Simulation summary

r2SCAN on HSE06 geometries predicts that a defect pair of the oxygen interstitial and the hydrogen interstitial in diamond cubic Si (charge 0, spin 1/2, about Cs symmetry, nucleus: Si with 1 H at 1.56 Å, 1 O at 1.62 Å and 2 Si at 2.30 Å, 3.02 Å from the atom with the most spin) (remark: this charge is never the stable one; probably depends on the cell's size) has a ∫(ρ↑ − ρ↓) dV over the atom's Voronoi cell of 0.078 electrons.